[DFT (PBEsol)] Pt2PdNi3 (C2), Ga substituting for Ni (site 3 of 3), 1 in 18: unit-cell edge length a = 4.542 angstrom, unit-cell parameter b = 7.983 angstrom, c-axis lattice parameter = 4.506 angstrom, mean dopant-site bond length (CN = 12) = 2.646 angstrom, relative change in volume per atom = 0.671 %
[r2SCAN meta-GGA] RbSrSb (P4/nmm): computed minimum direct energy gap = 1.712 eV
[r2SCAN+rVV10] tetragonal Nb2WMo (110) surface (P4/mmm), 6.8 Å thick layer: average DOS within approximately ±0.2 eV of the Fermi level = 1.008 states/eV per atom
[r2SCAN meta-GGA] trigonal YPd3AuB (P-31m), neutral B_i defect, 36-atom supercell, elemental reference states: formation enthalpy = 1.82 eV